Computed values

compound, space group, method, energy of mixing from Cu2CdGeSe4 and Cu2CdGeS4 in the I-4 structure [meV/atom]
triclinic Cu₂CdGeSe₂S₂, P1, vdW-DF-C09, -0.178